DFT results

CH₃CH₂OH on C₆H₆-precovered Mo(110) (1.7 C₆H₆/nm²), 1.75 nm² cell | rev-vdW-DF2 | shortest O–Mo bond length between adsorbate and surface: 2.37 Å | C–H bond distance in the adsorbate: 1.10 Å | r(C–C) within the adsorbate: 1.51 Å | C–O bond distance in the adsorbate: 1.47 Å | O–H bond distance in the adsorbate: 1.00 Å